tetragonal Ti₂O (dititanium monoxide) (P4₂/mnm, tetragonal) / DFT-r2SCAN / magnetization M 0.00 μB/atom
Mg5B2 (P-6m2) / DFT-r2SCAN / formation enthalpy -0.07 eV per atom
tetragonal LaNi₂P₄ (I4/mmm, tetragonal) / PBEsol+DMFT at 600 K with a fixed double counting / magnetic-ion character at the poorer band edge in DMFT, set to 0 if gapless or if a wide band determines the gap 0.00 %
tetragonal Fe₅Be₂Si (I4/mcm, tetragonal) / DFT-r2SCAN / max. atomic moment 2.57 μ_B / volume magnetization μ_0M 1.63 T / magnitude of the spin polarisation of the Fermi-level density of states 8 % / energy by which FM order is favored over the best competing order 118.4 meV per magnetic atom
orthorhombic Fr₄SrCdTe₄ (I222, orthorhombic) / r²SCAN+rVV10 / formation enthalpy -1.23 eV per atom
orthorhombic CrMn₇BeAl₃B₈ (Pmm2, orthorhombic) / DFT-r2SCAN (remark: the magnetic order is undecided) / max. atomic moment 2.35 μ_B
cubic Pd₇Pt₆Cu₁₉ (Fm-3m, cubic) / DFT-r2SCAN / theoretical density 12.45 g/cm3 / signed distance to the hull of all other phases (positive above) 11 meV per atom
rhombohedral Y₂Co₃Ni (R-3m, rhombohedral), double counting: fixed, bands: r2scan, kelvin: 600 / r²SCAN+DMFT at 600 K with a fixed double counting, paramagnetic / DMFT gap in the paramagnetic phase 0.0 eV / maximum persistent local magnetic moment along one axis in the paramagnetic state (DMFT) 0.40 μ_B / maximum root-mean-square z component of the instantaneous local moment in DMFT 1.47 μ_B
monoclinic BaPbCr₂O₅ (P2₁, monoclinic) / r²SCAN+U / atomic volume 15.3 Å^3/atom
tetragonal Ba₂Ti₅O₉ (P4/mmm, tetragonal) / DFT-PBEsol / atomic volume 12.1 Å^3/atom
MnCo3 (Fm-3m) / DFT-r2SCAN / shear modulus 101 GPa / Young's modulus 256 GPa
monoclinic CaTi₂Te₅ (C2/m, monoclinic) / DFT-r2SCAN / theoretical density 5.43 g/cm3 / signed distance to the hull of all other phases (positive above) 46 meV per atom / cohesive energy of the solid 3.91 eV per atom / Fermi-level density of states 0.23 per eV per atom